First-principles data

At the MACE-MPA-0 (machine-learned potential) level, a neutral Ca monovacancy (VCa) in CaZnSi [P6₃/mmc] (54-atom host supercell, chemical potentials taken from the elemental phases) shows a defect formation energy of 2.96 eV.
At the rev-vdW-DF2 level, a neutral La monovacancy (VLa) in LaRuGe₃ [I4mm] (25-atom host supercell) shows a density of states within about 0.4 eV of the Fermi level of 0.500 states/eV per atom.
According to HSE, Ag at the Cu position (AgCu) in Cu₂InGaS₄ [I-42m] (1-in-8 replacement) (remark: doubtful: it includes the strain energy of another functional's geometry) has a substitution energy of 0.53 eV.
According to HISS, a (10-10) film of Nb2IrAl3 (about 9 Å thick (on the ordered crystal's own axes), with Cu for the outermost Al) has a density of states within about 0.2 eV of the Fermi level of 0.355 states/eV per atom.
At the MACE-MPA-0 (machine-learned potential) level, Nb₃TaVN₅ [Cm] shows a shear modulus (Hill average) of 148.8 GPa, a Young's modulus (Hill average) of 392.5 GPa, a highest zone-centre vibration of the computed cell of 557.9 cm⁻¹, an energy of mixing from Nb3V2N5 and Nb3Ta2N5 in the Cm structure of 7.954 meV/atom, a Poisson's ratio (Hill average) of 0.319 and a longitudinal speed of sound in a polycrystal of 7.832 km/s.
According to r²SCAN, Y₄SeS₄ [P-1] has a density of states within about 0.4 eV of the Fermi level of 0.350 states/eV per atom.
At the HSE06+D3(BJ) level, a nanosheet of NbMoSe₄ [C2/m] (2 ML) shows a calculated band gap of 0.00 eV.
At the r²SCAN level, a neutral B-on-Pt antisite (BPt) (12-fold site) in LaPt₃B [Pm] (30-atom host supercell) shows a density of states within about 0.4 eV of the Fermi level of 0.280 states/eV per atom.
At the r²SCAN level, CsPdBr3 [C2/m] shows a volume of 37.5 Å³/atom.
According to GGA-PBEsol, Fe at the Rh position (FeRh) in RhCu₂ [P-3m1] (1-in-9 replacement) has a substitution energy of -0.08 eV.
At the GGA-PBEsol level, the (001) surface of YWN2 [Pnma] (10.4 Å film) shows a surface energy of 2.45 J/m2.
At the GGA-PBEsol level, the (1 0 0) surface of FeIr₂Rh [I-4m2] (d_slab = 3.8 Å) shows a work function of 5.02 eV.